- Mg<sub>2</sub>BaAs<sub>2</sub>O<sub>8</sub> (space group R-3), point defect W<sub>As</sub>, 1 in 8: r²SCAN (remark: doubtful: differences from other cells or methods may come from unequal k-meshes, smearings or other settings) maximum local spin moment 0.413 Bohr magnetons
- PtCuCaO<sub>4</sub> (space group Imma): LDA+U maximum local spin moment 0.624 Bohr magnetons